DFT results

rhombohedral MgSc2GeO6 (space group R-3), in the MgY2GeO6 lattice by evGW@r2SCAN -> computed bandgap energy 7.31 eV
Nb4RuAlN2 (space group P-6m2) by HISS -> computed bandgap energy 0.00 eV
orthorhombic MgHg4STe4 (space group Imm2) by HSE06 -> computed bandgap energy 0.31 eV
orthorhombic SrCaZnBiAs (space group Cmc21) by PBEsol -> computed bandgap energy 0.16 eV
trigonal SrLaPd2Sb2 (space group P-3m1) by PBEsol -> computed bandgap energy 0.00 eV
tetragonal Sc2CoAg (space group P4/mmm), P = 1.5 GPa by r2SCAN -> computed bandgap energy 0.00 eV
trigonal AlGa3S4F4 (space group P3m1) by HSE06+D3 -> computed bandgap energy 4.83 eV
trigonal TiMoSi3C5 (space group P3m1), +2% (0001) biaxial strain by LDA+SOC -> computed bandgap energy 0.00 eV